Calculated properties

* isolated H⁰–Cd⁰ atom pair, unrestricted formalism, lowest electronic state obtained: scalar-relativistic r2SCAN 2M_S at R = 0.05 Å 1, 2M_S at R = 0.07 Å 1, 2M_S at R = 0.1 Å 1, 2M_S at R = 0.125 Å 1, 2M_S at R = 0.15 Å 1, 2M_S at R = 0.2 Å 1